Computed values

[vdW-DF] Al2Cu2PtRu (Fmm2), at the lattice parameters of RuCoCu2Al2: theoretical band gap = 0.00 eV